[PBEsol] Ge5 Nb3 Sn1 in C2, constrained to the V3SnGe5 lattice: electronic DOS in a window of about ±0.2 eV centered on the Fermi energy = 0.400 states/eV per atom
[HSE06] Cu2 Mn1 S4 Sn1 in Fmm2: enthalpy of formation = -0.65 eV/atom
[PBE0] B7N3P3As in Imm2, at 12 GPa: computed smallest direct gap = 1.751 eV
[r²SCAN] D022 NbPd3 in I4/mmm: electronic DOS in a window of about ±0.2 eV centered on the Fermi energy = 0.455 states/eV per atom, mean Fermi speed = 4.731 10⁵ m/s
[BEEF-vdW] Mo2In2C in P63/mmc: volume = 17.1 Å³/atom
[vdW-DF3-opt1] 1T-TiSe2 in P-3m1, +1.5% uniaxial strain along [1-100], other dimensions held: electronic DOS in a window of about ±0.2 eV centered on the Fermi energy = 0.310 states/eV per atom, mean Fermi speed = 3.249 10⁵ m/s
[PBEsol+D3] Cd3Zn5Te8 in R3m: effective mass of electrons = 0.07 m_e
[HSE06+D3(BJ)] S4 Se1 Sn4 Te3 in P3m1, (0001) biaxial strain, ε = -1%: computed bandgap energy = 0.00 eV
[PET-OMat-S (machine-learned potential)] S4 Sc5 Sn1 in I4/m: compression modulus = 88 GPa
[r²SCAN] Co4 Nb5 W1 in P4/mmm: length of lattice vector a = 3.202 angstrom, unit-cell parameter c = 14.25 angstrom, density ρ = 10.05 g/cm³, average nearest-neighbour interatomic distance = 2.662 angstrom, minimum first-shell distance around W = 2.757 angstrom, longest center-to-vertex distance in the W coordination polyhedron = 3.202 angstrom
[rSCAN] Cd1 Pd1 in Pm-3m, constrained to the PdIn lattice: electronic DOS in a window of about ±0.2 eV centered on the Fermi energy = 0.392 states/eV per atom
[HSE06] PbSnZnTe3 in I4mm: electronic DOS in a window of about ±0.2 eV centered on the Fermi energy = 0.124 states/eV per atom
[PBEsol+SOC] Hf1 S3 Se1 V1 in Pm: electronic DOS in a window of about ±0.2 eV centered on the Fermi energy = 0.510 states/eV per atom, max. atomic spin moment ms = 1.089 Bohr magnetons, maximum absolute local orbital moment = 0.022 Bohr magnetons
[PBEsol] Cu1 Lu1 O2 in R-3m, uniaxially strained by -1.6% along [1-100]: energy relative to the unstrained structure = 2.043 meV per atom, applied uniaxial stress (σ > 0 for tension) = -2.483 GPa
[SevenNet-0+D3(BJ) (machine-learned potential)] Ba2 Ca1 F2 Se2 in P-4m2: enthalpy of formation = -2.81 eV/atom
[mBJ] K1 Rh1 Se2 in R-3m: directional harmonic mean hole mass ⟨1/mh*⟩⁻¹ = 1.461 m_e
[SCAN+rVV10] Np1 Sb2 in Cmce: net magnetization = 1.25 Bohr magnetons per atom
[r2SCAN+D3(BJ)] Hf1 S6 Sn1 V1 in P3m1, alternating spin-up and spin-down (10-10) planes (remark: doubtful: it includes the strain energy of another functional's geometry): energy relative to the solution obtained from ferromagnetic initial spins = 63.97 meV per V atom
[r²SCAN] InAlBAs3 in P3m1, P3m1 order with 50% unlike pairs: density ρ = 4.878 g/cm³, average nearest-neighbour interatomic distance = 2.264 angstrom, length of lattice vector a = 7.827 angstrom, unit-cell parameter c = 9.685 angstrom
[PBEsol] Br1 Cs1 Ge1 I2 in Pmmm: volume = 37.4 Å³/atom
[LDA] Cu4 Pb1 S4 Se2 Si1 in Cm: electronic DOS in a window of about ±0.4 eV centered on the Fermi energy = 0.335 states/eV per atom
[LAK] AlB2-type NbB2 in P6/mmm, +4.5% shear strain between [11-20] and [0001]: R(589 nm) = 70.34 %, index of refraction n for 589 nm light = 2.058, optical extinction coefficient at a wavelength of 589 nm = 4.290, index of refraction n for 193 nm light = 2.430, optical extinction coefficient at a wavelength of 193 nm = 1.914
[mBJ] monoclinic HfO2 in P21/c, -2.25% biaxial strain in the (001) plane (remark: doubtful): directional harmonic mean hole mass ⟨1/mh*⟩⁻¹ = 3.073 m_e
[r²SCAN] La2OsRhSi4 in Amm2, +1% uniaxial strain along [100]: volume = 19.2 Å³/atom